Compound	Space group	Functional	Result
gallium chromium vanadium selenide GaCrV3Se8	R3m, #160	r2SCAN	mean phonon frequency 174 cm-1; Debye temperature of the mean phonon frequency 334 K; widest phonon gap 30 cm-1; zero point energy 32.4 meV/atom; isochoric specific heat at 298 K 0.335 J/(g K)
Cs2PdI2Br4	I4/mmm, #139	r2SCAN+rVV10	rms displacement along one axis at 0 K (Cs) 0.054 Å; rms displacement along one axis at 0 K (Pd) 0.042 Å; rms displacement along one axis at 0 K (I) 0.050 Å; rms displacement along one axis at 0 K (Br) 0.053 Å